r²SCAN run on amorphous phase of In-Ga-Zn-O with 2:1:3 cation stoichiometry, O atom (neighbours Ga at 1.89 Å (which has 4 O), In at 2.14 Å (5 O), In at 2.24 Å (5 O), In at 2.32 Å (5 O); 2.71 Å from the defect) at interstitial H (charge -1; as H on metal; nearest metals Ga at 1.7 Å, Zn at 2.0 Å, Zn at 2.4 Å, Zn at 2.8 Å and Zn at 3.2 Å) (remark: not checked against measurements; a learned potential made the glass; usually not the lowest form at this charge; without the cell's charged background, about 0.2 eV higher per unit of positive charge; with the core hole its sign may differ) finished: initial-state O 1s core-level shift (CLS) from the mean O binding energy in the defect-free film = -0.19 eV, ΔEB(O 1s, initial state) with respect to the same site in the defect-free cell = 0.43 eV
r²SCAN run on amorphous phase of In-Ga-Zn-O with 4:2:3 cation stoichiometry, O atom (of a hydroxyl; neighbours Zn at 2.09 Å (which has 5 O), In at 2.18 Å (6 O), In at 2.34 Å (6 O); H at 0.994 Å; 0.99 Å from the defect) at interstitial H (charge +1; as a hydroxyl; nearest metals Zn at 2.3 Å, In at 2.6 Å, In at 2.6 Å, Zn at 2.6 Å and In at 3.0 Å) (remark: not checked against measurements; a learned potential made the glass; the structure isn't a minimum in HSE06; includes a lasting rearrangement of the glass; without the cell's charged background, about 0.2 eV higher per unit of positive charge; with the core hole its sign may differ) finished: initial-state O 1s core-level shift (CLS) from the mean O binding energy in the defect-free film = 0.53 eV, ΔEB(O 1s, initial state) with respect to the same site in the defect-free cell = 0.62 eV
r²SCAN run on amorphous phase of In-Ga-Zn-O with 4:1:1 cation stoichiometry, O atom (bonded to 3 In; 2.68 Å from the defect) at an O vacancy (charge 0; the missing O was bonded to 3 In; nearest metals In at 1.5 Å, In at 1.9 Å, In at 2.9 Å, In at 3.5 Å and In at 3.7 Å) (remark: not checked against measurements; a learned potential made the glass; the structure isn't a minimum in HSE06; with the core hole its sign may differ) finished: initial-state O 1s core-level shift (CLS) from the mean O binding energy in the defect-free film = -0.12 eV, ΔEB(O 1s, initial state) with respect to the same site in the defect-free cell = 0.11 eV
r²SCAN run on low-density a-InGaZnO4 (ρ = 5.53 g/cm³), O atom (bonded to 2 Ga and 1 Zn; 3.85 Å from the defect) at an O vacancy holding one H (charge -1; as H on metal; the missing O was bonded to 1 In, 1 Ga and 1 Zn; nearest metals Zn at 1.8 Å, In at 2.4 Å, Ga at 2.8 Å, In at 2.9 Å and Zn at 3.0 Å) (remark: not checked against measurements; a learned potential made the glass; metals trap two of the electrons, and in HSE06 such forms are almost never as stable as charge +1; includes a lasting rearrangement of the glass; without the cell's charged background, about 0.2 eV higher per unit of positive charge; with the core hole its sign may differ) finished: initial-state O 1s core-level shift (CLS) from the mean O binding energy in the defect-free film = 0.18 eV, ΔEB(O 1s, initial state) with respect to the same site in the defect-free cell = -0.03 eV
r²SCAN run on amorphous phase of In-Ga-Zn-O with 5:1:6 cation stoichiometry, O atom (bonded to 4 Zn; 2.75 Å from the defect) at interstitial H (charge -1; as H on metal; nearest metals Zn at 1.7 Å, Zn at 1.8 Å, Zn at 2.7 Å, Zn at 3.1 Å and Zn at 3.2 Å) (remark: not checked against measurements; a learned potential made the glass; usually not the lowest form at this charge; without the cell's charged background, about 0.2 eV higher per unit of positive charge; with the core hole its sign may differ) finished: initial-state O 1s core-level shift (CLS) from the mean O binding energy in the defect-free film = 0.45 eV, ΔEB(O 1s, initial state) with respect to the same site in the defect-free cell = -0.10 eV
r²SCAN run on indium gallium oxide (amorphous, 1 In per 1 Ga), O atom (bonded to 3 Ga; 3.00 Å from the defect) at interstitial H (charge +1; as a hydroxyl; nearest metals Ga at 2.3 Å, Ga at 2.3 Å, Ga at 2.5 Å, Ga at 2.9 Å and In at 3.2 Å) (remark: not checked against measurements; a learned potential made the glass; without the cell's charged background, about 0.2 eV higher per unit of positive charge; with the core hole its sign may differ) finished: initial-state O 1s core-level shift (CLS) from the mean O binding energy in the defect-free film = 0.36 eV, ΔEB(O 1s, initial state) with respect to the same site in the defect-free cell = 0.34 eV
r²SCAN run on In2O3 (amorphous), O atom (bonded to 3 In; 2.56 Å from the defect) at an O vacancy holding one H (charge +1; as H on metal; the missing O was bonded to 4 In; nearest metals In at 2.0 Å, In at 2.1 Å, In at 2.4 Å, In at 2.4 Å and In at 3.7 Å) (remark: not checked against measurements; a learned potential made the glass; without the cell's charged background, about 0.2 eV higher per unit of positive charge; with the core hole its sign may differ) finished: initial-state O 1s core-level shift (CLS) from the mean O binding energy in the defect-free film = 0.27 eV, ΔEB(O 1s, initial state) with respect to the same site in the defect-free cell = 0.30 eV
r²SCAN run on amorphous In-Ga-Zn oxide (In:Ga:Zn = 2:2:1), O atom (bonded to 1 In, 1 Ga and 2 Zn; 2.73 Å from the defect) at interstitial H (charge +1; as a hydroxyl; nearest metals Ga at 2.4 Å, Ga at 2.4 Å, In at 2.9 Å, In at 3.1 Å and Ga at 3.1 Å) (remark: not checked against measurements; a learned potential made the glass; without the cell's charged background, about 0.2 eV higher per unit of positive charge; with the core hole its sign may differ) finished: initial-state O 1s core-level shift (CLS) from the mean O binding energy in the defect-free film = -0.02 eV, ΔEB(O 1s, initial state) with respect to the same site in the defect-free cell = 0.22 eV
r²SCAN run on amorphous In-Zn oxide (In:Zn = 1:2), O atom (bonded to 2 In and 2 Zn; 2.96 Å from the defect) at interstitial H (charge -1; as a hydroxyl; nearest metals Zn at 2.3 Å, Zn at 2.4 Å, Zn at 2.5 Å, In at 2.8 Å and Zn at 3.0 Å) (remark: not checked against measurements; a learned potential made the glass; metals trap two of the electrons, and in HSE06 such forms are almost never as stable as charge +1; without the cell's charged background, about 0.2 eV higher per unit of positive charge; with the core hole its sign may differ) finished: initial-state O 1s core-level shift (CLS) from the mean O binding energy in the defect-free film = 0.21 eV, ΔEB(O 1s, initial state) with respect to the same site in the defect-free cell = -0.13 eV
r²SCAN run on amorphous phase of In-Ga-Zn-O with 1:1:4 cation stoichiometry, O atom (bonded to 2 In and 2 Zn; 2.88 Å from the defect) at an O vacancy (charge 0; the missing O was bonded to 1 In, 1 Ga and 1 Zn; nearest metals In at 1.1 Å, Zn at 1.8 Å, Ga at 2.9 Å, Zn at 3.1 Å and Zn at 3.3 Å) (remark: not checked against measurements; a learned potential made the glass; with the core hole its sign may differ) finished: initial-state O 1s core-level shift (CLS) from the mean O binding energy in the defect-free film = 0.28 eV, ΔEB(O 1s, initial state) with respect to the same site in the defect-free cell = -0.04 eV
r²SCAN run on amorphous In-Ga-Zn oxide (In:Ga:Zn = 2:1:2), O atom (bonded to 1 In and 3 Zn; 3.73 Å from the defect) at interstitial H (charge -1; as a hydroxyl; nearest metals Zn at 2.3 Å, Zn at 2.4 Å, In at 2.5 Å, In at 2.7 Å and In at 3.3 Å) (remark: not checked against measurements; a learned potential made the glass; metals trap two of the electrons, and in HSE06 such forms are almost never as stable as charge +1; includes a lasting rearrangement of the glass; without the cell's charged background, about 0.2 eV higher per unit of positive charge; with the core hole its sign may differ) finished: initial-state O 1s core-level shift (CLS) from the mean O binding energy in the defect-free film = 0.40 eV, ΔEB(O 1s, initial state) with respect to the same site in the defect-free cell = -0.03 eV
r²SCAN run on amorphous phase of In-Ga-Zn-O with 3:1:1 cation stoichiometry, O atom (bonded to 2 In and 1 Ga; 3.00 Å from the defect) at an O vacancy (charge +2; the missing O was bonded to 3 In; nearest metals In at 2.6 Å, In at 2.6 Å, In at 2.7 Å, In at 3.1 Å and In at 3.5 Å) (remark: not checked against measurements; a learned potential made the glass; without the cell's charged background, about 0.2 eV higher per unit of positive charge; with the core hole its sign may differ) finished: initial-state O 1s core-level shift (CLS) from the mean O binding energy in the defect-free film = 0.41 eV, ΔEB(O 1s, initial state) with respect to the same site in the defect-free cell = 0.12 eV